monoclinic tantalum molybdenum carbide (Ta2Mo4C3) (space group C2/m), Mo_i^0 defect, 27-atom cell, from the pure elements by rMS-RPBEl (remark: doubtful: it includes the strain energy of another functional's geometry) → defect formation energy 7.71 eV
orthorhombic Ta-Rh-Pt compound TaRh6Pt5 (space group Cmmm), V_Rh^0 defect (next to 7 Pt, 4 Rh and 1 Ta), 36-atom cell, from the pure elements by r2SCAN+SOC (remark: doubtful: it includes the strain energy of another functional's geometry) → defect formation energy 1.70 eV
trigonal Ga3In3Se5Te (space group P3m1), V_Ga^0 defect (site 1 of 3), 48-atom cell, from the pure elements by HSE06+D3(BJ) (remark: doubtful: it includes the strain energy of another functional's geometry) → defect formation energy 2.67 eV
hexagonal Hf4C2SiGe (space group P-6m2), Ge_C^0 defect, 32-atom cell, from the pure elements by DFT-HSE06 (remark: doubtful: it includes the strain energy of another functional's geometry) → defect formation energy 3.85 eV
tetragonal yttrium cobalt antimonide (YCoSb2) (space group P4/nmm), H_i^0 defect, 32-atom cell, from the pure elements by BEEF-vdW (remark: doubtful: it includes the strain energy of another functional's geometry) → defect formation energy 0.67 eV
trigonal hafnium zirconium platinum telluride (HfZrPtTe6) (space group P3m1), V_Te^0 defect (site 3 of 6), 36-atom cell, from the pure elements by DFT-r2SCAN (remark: doubtful: it includes the strain energy of another functional's geometry) → defect formation energy 3.39 eV
trigonal Nb3Ta2C2N3 (space group P3m1), C_i^0 defect, 40-atom cell, from the pure elements by DFT-HSE06 (remark: doubtful: it includes the strain energy of another functional's geometry) → defect formation energy 0.26 eV
Hf3S4Se2 (space group P31m), neutral S vacancy (site 1 of 2), 27-atom cell, from the pure elements by r2SCAN+rVV10 (remark: doubtful: it includes the strain energy of another functional's geometry) → defect formation energy 4.57 eV
CuBiSeTe, neutral Se-on-Te antisite in a sheet, 32-atom cell, from the pure elements by DFT (LDA) (remark: doubtful: it includes the strain energy of another functional's geometry) → defect formation energy -0.32 eV
orthorhombic calcium thallium oxide (CaTl2O4) (space group Cmcm), V_Tl^0 defect, 42-atom cell, from the pure elements by DFT-HSE06 (remark: doubtful: it includes the strain energy of another functional's geometry) → defect formation energy 6.24 eV
tetragonal Sr-Sc-In compound Sr3ScIn12 (space group P4/mmm), Sc_Sr^0 defect (site 2 of 2), 32-atom cell, from the pure elements by DFT-r2SCAN → defect formation energy 0.18 eV
tetragonal Ir-Co-Ni-Al compound IrCoNi4Al6 (space group I4mm), Ni_Al^0 defect (next to 6 Al, 2 Co, 2 Ir and 4 Ni), 24-atom cell, from the pure elements by r2SCAN+rVV10 → defect formation energy 1.60 eV